AgCd₂GaTe₄ in I4̄2m, Pb_Ga, 1-in-4 replacement
functional: LDA
calculated highest occupied to lowest unoccupied eigenvalue gap: 0.000 eV

alpha-PbO2-type GeO₂, B_Ge, 1-in-8 replacement
functional: HISS
calculated highest occupied to lowest unoccupied eigenvalue gap: 2.905 eV
net spin magnetisation per cell: 1 μ_B
largest atomic spin magnetic moment: 0.722 μ_B

Sn3Ge13 in Cm
functional: HSE06
calculated highest occupied to lowest unoccupied eigenvalue gap: 0.138 eV

Ag₂CuPTe₄ in I4̄
functional: r2SCAN+D3(BJ)
calculated highest occupied to lowest unoccupied eigenvalue gap: 0.066 eV

ordered Cd₀.₂Hg₀.₈Te in I4̄, Br_Te (next to 4 Hg), 20% Br doping
functional: AM05
calculated highest occupied to lowest unoccupied eigenvalue gap: 0.000 eV

PbVAsO₆ in P312, neutral Va_O, 27-atom simulation cell
functional: r2SCANh
calculated highest occupied to lowest unoccupied eigenvalue gap: 1.376 eV
net spin magnetisation per cell: 2 μ_B
largest atomic spin magnetic moment: 0.978 μ_B

Sr₁₂Cd₈GeP₁₅ in Cm
functional: N12-SX
calculated highest occupied to lowest unoccupied eigenvalue gap: 0.000 eV

Sc₂SSe₂ in Immm, As_Se, 6.25% As doping
functional: HSE06
remark: doubtful: the cells may be in different spin or electronic states, so their differences needn't come from the stated change
calculated highest occupied to lowest unoccupied eigenvalue gap: 0.000 eV